DFT results

AlAsNiPt in Pmn2_1 | GGA-PBE | DOS within ~0.2 eV of EF 0.318 states/eV per atom